tetragonal ScTaSn (P4/nmm)
functional: r2SCAN meta-GGA
mean interband ε″ (800–2500 nm): 23

tetragonal V4Cr3Al (P4/mmm)
functional: r2SCAN meta-GGA
mean interband ε″ (800–2500 nm): 36

tetragonal MgPd6As (P4/mmm)
functional: r2SCAN meta-GGA
mean interband ε″ (800–2500 nm): 41

TaRuSi (Pnma)
functional: r2SCAN meta-GGA
mean interband ε″ (800–2500 nm): 27

orthorhombic Ca2Zn3Ge (Pmc21)
functional: r2SCAN meta-GGA
mean interband ε″ (800–2500 nm): 21

rhombohedral CuSbAsTe (R-3m)
functional: r2SCAN+rVV10
mean interband ε″ (800–2500 nm): 17

monoclinic Ca2Ir2Sn3 (C2/m)
functional: r2SCAN meta-GGA
mean interband ε″ (800–2500 nm): 21

tetragonal ZrGeSb (P4/nmm)
functional: r2SCAN meta-GGA
mean interband ε″ (800–2500 nm): 14

orthorhombic Hf2Ir5Ge (Pbam)
functional: r2SCAN meta-GGA
mean interband ε″ (800–2500 nm): 27

orthorhombic Sc2NiAl (Pmm2)
functional: r2SCAN meta-GGA
mean interband ε″ (800–2500 nm): 28

tetragonal RhPt6Ag (P4/mmm)
functional: r2SCAN meta-GGA
mean interband ε″ (800–2500 nm): 76

orthorhombic La3Ni2Pd2Ge4 (Immm)
functional: r2SCAN meta-GGA
mean interband ε″ (800–2500 nm): 30